Calculated properties

Task: estimate the r2SCAN result for an O atom (neighbours Ga at 1.89 Å (which has 4 O), Zn at 2.02 Å (4 O), In at 2.24 Å (6 O), In at 2.35 Å (5 O); 3.54 Å from the defect) at an O vacancy with one H 3.7 Å away (charge +1; as H on metal; the missing O was bonded to 3 In and 1 Zn; the metals nearest to the vacant site are Zn at 1.6 Å, In at 2.1 Å, In at 2.6 Å, Zn at 3.0 Å and In at 3.0 Å) in amorphous In-Ga-Zn-O (In:Ga:Zn = 5:1:3) (remark: such values missed their lab check; a learned potential made the glass; the sign means little, as η is near 1).
Answer: ¹⁷O quadrupolar coupling constant C_Q 1.27 MHz and EFG asymmetry parameter η 0.80

Q: What does harmonic transition-state theory on RPBE//rev-vdW-DF2 give for the reaction Mo((CH3)3CN)2(N(CH3)2)2* → Mo((CH3)3CN)2(CH3NCH2)(N(CH3)2)* + H* on Mo(321) precovered with 3.0 N(CH3)2 per nm² (in-plane cell area 1.67 nm²) (remark: any barrier to entering the layer is left out; may be too fast, as any rise to the separated fragments isn't counted; further bonds break past the saddle)?
A: The log10 of the unblocked reaction probability per gas-surface encounter at 300 °C (no blocking by the layer) is -77.5.

Task: estimate the HSE06 result for an O vacancy holding one H (charge 0; as H on metal; the missing O was bonded to 4 Zn; nearest metals Zn at 1.8 Å, Zn at 1.8 Å, Zn at 2.2 Å, Zn at 2.7 Å and Zn at 3.3 Å) in amorphous Ga-Zn oxide (Ga:Zn = 1:5) (remark: not checked against measurements; a learned potential made the glass; it may ionize in a larger cell).
Answer: energy of charge state q minus the mean energy of states q−1 and q+1 (q is never stable when positive) 1.24 eV

Q: What does HSE06 + one-dimensional multiphonon theory give for a substitutional Ca impurity at the Hf site paired with a F interstitial defect (Ca(Hf)–F(i)) in baddeleyite-type HfO2 (spin-polarized, total moment 1 μB at charge state -2 and 0 μB at charge state -3, not the lowest-energy structure but a metastable one at charge state -3) (remark: one charge is never the lowest (negative U); the host also self-traps holes; from an extrapolated curve; other routes probably dominate; near or past the s-wave limit, so it only shows fast capture; depends on where the coupling is taken; such values missed their lab check badly, and real capture can be far faster)?
A: The hole trapping cross-section at 300 K, direct multiphonon mechanism, trap charge -3 before capture is 7.1e-15 cm², the hole trapping cross-section at 150 K, direct multiphonon mechanism, trap charge -3 before capture is 5.5e-15 cm², the hole trapping cross-section at 450 K, direct multiphonon mechanism, trap charge -3 before capture is 1e-14 cm², the C_p (300 K, direct multiphonon capture, defect charge q = -3 before capture) is 4.7e-08 cm³/s and the activation energy of the hole capture cross section near 300 K for charge state -3 is 0.02 eV.

Task: estimate the HSE06 (partly with r²SCAN force constants) + T-matrix and Boltzmann transport result for a substitutional Co impurity at the In site (CoIn) in ZnInGaO4 (R3m, rhombohedral) (ordered model, charge q = 0, n_def = 1×10²⁰ cm⁻³) (remark: the same calculation in r2SCAN missed its lab check; the real, disordered material conducts heat much less well).
Answer: lattice thermal conductivity along the c axis at 300 K 17.0 W/m-K

Q: What does HSE06 give for a substitutional In impurity at the Ga site paired with a substitutional Mg impurity at the Ga site (InGa–MgGa) in β-Ga2O3 (charge 0, spin 1/2, on the Ga site with 6 O at a mean 2.00 Å and the Ga site with 6 O at a mean 2.00 Å, about C1 symmetry, nucleus: Ga with 6 O at 1.93 to 2.09 Å, 2.09 Å from the atom with the most spin) (remark: the isotropic part lacks core polarization)?
A: The principal value of A(⁶⁹Ga) closest to zero is -40.5 MHz, the intermediate-magnitude principal value of the ⁶⁹Ga hyperfine tensor is -41.3 MHz and the ⁶⁹Ga principal hyperfine coupling constant (largest in magnitude) is -41.8 MHz.

Q: What does ωB97X-D3(BJ) give for the product complex for the gas-phase ligand-exchange reaction ScBr3 + TiCl4 → ScBr2Cl + TiBrCl3 (singlet spin state)?
A: The S − ΣS(free reactants) at 298 K, 1 bar is -155.1 J/(mol K), the Sc–Cl distance for the extra bond between the two reactants is 2.43 Å, the Mayer bond order of the additional Sc–Cl bond between the two reactants is 0.58 and the Hirshfeld partial charge summed over the first reactant's atoms is 0.00 e.

Task: estimate the harmonic transition-state theory on RPBE//rev-vdW-DF2 result for the surface reaction AlH2Cl* → AlHCl* + H* over η2-CuAl(001) (Al/Cu termination, b < c < a setting).
Answer: log10(k_1/s⁻¹), forward step, T = 200 °C 5.5, log10(k_1/s⁻¹), forward step, T = 300 °C 6.9, log10(k_1/s⁻¹), forward step, T = 400 °C 7.8, log₁₀(k_−1/s⁻¹), reverse step, per site with θ = 1 for each reacting adsorbate, T = 300 °C 7.5 and log10 of the fraction of gas-phase collisions with the surface that lead to reaction at 300 °C 0.0

Q: What does r2SCAN give for Y on Zr's site next to interstitial H in ZrSiO4 (I41/amd) (charge 0, C1 symmetry, atom: the defect's H, with 1 O as neighbours) (remark: the structure may be metastable in r2SCAN)?
A: The H...O separation to the closest acceptor toward which the O-H bond is directed is 1.88 Å, the donor–acceptor distance d(O···O) for the closest acceptor faced by O–H is 2.86 Å and the θ(O-H...O) to the closest acceptor in front of the O-H bond is 167 degrees.

Q: What does transition-state theory with Eckart tunneling on ωB97M-V//ωB97X-D3(BJ) give for the gas-phase protolysis MoCp2Cl2 + HI → MoCp2ClI + HCl (remark: this method missed its lab check on rates; spin-contaminated)?
A: The base-10 logarithm of the limiting high-pressure rate constant k_∞ in cm³ molecule⁻¹ s⁻¹ at 100 °C is -23.7, the base-10 logarithm of the limiting high-pressure rate constant k_∞ in cm³ molecule⁻¹ s⁻¹ at 200 °C is -21.6, the base-10 logarithm of the limiting high-pressure rate constant k_∞ in cm³ molecule⁻¹ s⁻¹ at 300 °C is -20.2 and the base-10 logarithm of the limiting high-pressure rate constant k_∞ in cm³ molecule⁻¹ s⁻¹ at 400 °C is -19.3.

Q: What does HSE06 ΔSCF give for an Al atom (bonded to 4 O at 1.71 to 1.86 Å; 4.5 Å from the defect's centre; 3.2 Å into the amorphous Al2O3 from the interface) at a Si dangling bond (backed by two Si and one O) (charge 0; spin moment 1 μB; 0.6 Å into the Si from the interface) in a stack of Al2O3 on Si(001) (remark: atoms' shifts narrowly missed their lab check; one small model of the interface; the mean of any spin-split line; the frozen core made Al's shifts 12% off in test molecules)?
A: The ΔBE(Al 2p) vs. the interior mean of defect-free amorphous Al2O3 is -0.78 eV.

Q: What does HSE06 on r²SCAN geometries give for an In atom (bonded to 5 O at 2.07 to 2.26 Å) in amorphous In-Zn oxide (In:Zn = 1:5) (defect-free, quenched sample 6) (remark: such values missed their lab check, which had only other elements; a learned potential made the glass)?
A: The nuclear quadrupole interaction constant C_Q(¹¹⁵In) is -163 MHz.

Q: What does HSE06 (relaxed in HSE06) give for an O vacancy with two H inside, in amorphous InGaO (cation ratio In:Ga = 1:1) (remark: a learned potential made the glass; not checked against measurements)?
A: The σ(E_a,min) over sites for a single metal-to-metal H hop, q = 0 is 0.50 eV and the SD across sites of the lowest single-hop E_a (2 M–H → M–H + OH, charge state 0) is 0.10 eV.

Task: estimate the r²SCAN+rVV10 result for the removal of one surface atom as NH3(g) on initially bare β-Si3N4(10-10), after adsorbing 6.8 HBr per nm² (1.32 nm² cell) (remark: not checked against measurements; a rebuilt layer, which a real surface needn't reach; an upper bound).
Answer: ΔE_rem (minimum over sites found, any ligands supplied by the surface) 5.69 eV

Q: What does RPBE//r²SCAN+rVV10 give for the etch step (*Si)(*SiH)2Si• + IF5(g) → (*Si)(*SiH)2SiF + IF4(g) (the dangling bond taking F from IF5) on H-terminated Si(110) (one H per surface Si atom) (simulation cell of 1.25 nm²) (remark: r2SCAN+rVV10 missed its lab check on barriers; a state is metallic, and so sensitive to the k-mesh; semilocal DFT tends to lower or remove radicals' barriers)?
A: The backward barrier from the surface-bound products is 2.21 eV and the largest forward energy span between any two states of the reaction profile, including desorption is 0.23 eV.

Task: estimate the DD-PBE0 on HSE06 geometries result for F on O's site next to Mg on Al's site in alpha-Al2O3 (R-3c) (charge +1, spin 1/2, about C1 symmetry, nucleus: O with 4 Al at 1.86 to 2.01 Å, 2.62 Å from the atom with the most spin) (remark: HSE06, which gave the structure, may spread the hole too far).
Answer: ¹⁷O A_iso -2.08 MHz, axial component of the ¹⁷O hyperfine tensor, (A∥ − A_iso)/2 -5.56 MHz, C_Q(¹⁷O) 2.29 MHz and net unpaired spin inside the atomic Voronoi polyhedron 0.028 electrons